Within DFT-r2SCAN, In4SbAs3 (P-43m) is found to have a magnetic moment of 0.00 μB/atom. Nb5Al4C8 (R-3m) was studied in DFT-r2SCAN, where its magnetic moment equals 0.00 μB/atom. KNaPdTe2 (Pmmn) was studied in DFT-r2SCAN, where its magnetic moment equals 0.00 μB/atom. ordered inverse spinel Mg2MnO4 was studied in r²SCAN+U (remark: the magnetic order is undecided), where its magnetic moment equals 0.43 μB/atom. Li2MnAuF8 (P-1) was studied in r²SCAN+U+rVV10 (remark: the magnetic order is undecided), where its magnetic moment equals 0.00 μB/atom. LaB2C2 (I4/mcm) was studied in DFT-PBE, where its magnetic moment equals 0.00 μB/atom. CsBiS2 (R-3m) was studied in DFT-PBE, where its magnetic moment equals 0.00 μB/atom. Within r²SCANh, CaBeS2 (I-42d) is found to have a magnetic moment of 0.00 μB/atom. Within r²SCAN+U, Fr3NiCl5 (C2/m) is found to have a magnetic moment of 0.00 μB/atom. Within DFT-r2SCAN, LiCu3SiS4 (P-43m) is found to have a magnetic moment of 0.00 μB/atom. Sr2MgRuO6 (I4/m) was studied in DFT-PBE, where its magnetic moment equals 0.20 μB/atom. Cs2Pa(O2)F5 (P1) was studied in DFT-r2SCAN, where its magnetic moment equals 0.00 μB/atom. Within DFT-r2SCAN, LaCo8Si5 (I4/mcm) is found to have a magnetic moment of 0.64 μB/atom. MnTcO3 (R3c) was studied in DFT-r2SCAN, where its magnetic moment equals 0.00 μB/atom. KTiF5 (Cmcm) was studied in DFT-PBE, where its magnetic moment equals 0.00 μB/atom. Within DFT-PBE, CrFe2B2 (P4/mbm) is found to have a magnetic moment of 0.77 μB/atom. Within DFT-r2SCAN, KTeF7 (Fmm2) is found to have a magnetic moment of 0.00 μB/atom. Within DFT-r2SCAN, KCu3Cd(CN)6 (P312) is found to have a magnetic moment of 0.00 μB/atom. Within DFT-r2SCAN, Sr2Ca3N6 (C2/m) is found to have a magnetic moment of 0.08 μB/atom. Within DFT-r2SCAN, FrMnF3 (P63/mmc) is found to have a magnetic moment of 0.00 μB/atom. CePO4 (P21/m) was studied in r²SCAN+U (remark: the magnetic order is undecided), where its magnetic moment equals 0.17 μB/atom. Within DFT-r2SCAN, Ni3P4S2 (P21/c) is found to have a magnetic moment of 0.00 μB/atom. cubic FeHfF6 was studied in DFT-PBEsol (remark: the magnetic order is undecided), where its magnetic moment equals 0.50 μB/atom. Within r²SCAN+rVV10, NaAu2P3 (C2/c) is found to have a magnetic moment of 0.00 μB/atom.